V3WSi2 [Fmm2] / HSE12s / volume: 13.2 Å^3/atom
Zr2N2Se [P63/mmc], +0.5% biaxial strain parallel to (0001) / HSE / calculated minimum vertical band gap: 2.443 eV / energy relative to the unstrained structure: 0.787 meV/atom / average in-plane stress (tensile positive): 1.656 GPa
Zn3Al3SbAs2Se3 [Cm] / r2SCAN+D3(BJ)-ATM / volume: 23.6 Å^3/atom
SrHfPd2 [P4/mmm] / SevenNet-l3i5 (machine-learned potential) / isotropic shear modulus μ (Hill approximation): 18.99 GPa / Young's modulus E in the Hill approximation: 52.68 GPa / stiffness matrix element C11: 110.8 GPa / stiffness matrix element C12: 72.26 GPa / stiffness matrix element C13: 54.19 GPa / stiffness matrix element C33: 117.7 GPa